Simulation summary

Compound, System, Functional, Remark, Quadrupole coupling C_Q of ⁷¹Ga [MHz], Field-gradient asymmetry η
amorphous InGaZnO4, "Ga atom (with a share of the trapped electrons; neighbours O at 1.83, 1.86 and 1.87 Å; nearest metal In at 2.75 Å; 1.43 Å from the defect) at an O vacancy holding one H (charge -1; as H on metal; the missing O was bonded to 1 In, 1 Ga and 1 Zn; nearest metals Ga at 1.4 Å, In at 1.7 Å, Zn at 2.2 Å, Zn at 3.3 Å and In at 3.5 Å)", r²SCAN, "such values missed their lab check; a learned potential made the glass; metals trap two of the electrons, and in HSE06 such forms are almost never as stable as charge +1", -11.9, 0.41